AgSr2O2I (R-3m)
functional: PBEsol
ΔHf: -1.96 eV/atom

Ga2In3BP6 (P3m1)
functional: SG4
ΔHf: -0.05 eV/atom